Calculated properties

ordered SrAgP0.5As0.5 (P-6m2), P = 1 GPa
functional: HSE06
lattice constant a: 4.467 Å
lattice constant c: 8.267 Å
density: 5.775 g/cm³
mean distance to the nearest neighbour: 2.815 Å
shortest distance from Sr to its first shell of neighbours: 3.287 Å
longest distance from Sr to its first shell of neighbours: 3.323 Å

zirconium monogermanide (Cmcm), fixed ZrSi cell
functional: LDA
density of states within about 0.2 eV of the Fermi level: 0.279 states/eV per atom
mean Fermi velocity: 4.753 10⁵ m/s